Simulation summary

| Crystal | System | Theory | Remark | Nuclear quadrupole coupling constant C_Q of ¹⁷O [MHz] |
|---|---|---|---|---|
| a-InGaZnO4 obtained at a quenching rate of 3 K ps⁻¹ | O atom (bonded to 1 In and 2 Zn at 1.89 to 2.09 Å), defect-free, melt-quenched sample 1 | HSE06 on r2SCAN geometries | such values missed their lab check; a learned potential made the glass | 3.71 |